Task: estimate the DFT (r2SCAN) result for CuAg2Te2S6 (C2/m, #12).
Answer: formation enthalpy 0.00 eV atom⁻¹

Task: estimate the DFT (r2SCAN) result for MnWHf (Imma, #74).
Answer: formation enthalpy -0.12 eV atom⁻¹

Q: What does DFT (r2SCAN) give for Zn5Au7 (C2/m, #12)?
A: The formation enthalpy is -0.17 eV atom⁻¹.

Q: What does DFT (r2SCAN) give for Co2TaB4 (Immm, #71)?
A: The formation enthalpy is -0.48 eV atom⁻¹.

Task: estimate the r²SCAN+rVV10 result for BaHgSbF (P4/nmm).
Answer: formation enthalpy -1.92 eV atom⁻¹

Q: What does r²SCAN+rVV10 give for Rb3OF (C2/c, #15)?
A: The formation enthalpy is -1.77 eV atom⁻¹.

Task: estimate the DFT (r2SCAN) result for Fe2Sb (I4/mmm, #139).
Answer: formation enthalpy 0.03 eV atom⁻¹

Q: What does DFT (r2SCAN) give for Ag5AsO4Se (P4/nmm, #129)?
A: The formation enthalpy is -0.62 eV atom⁻¹.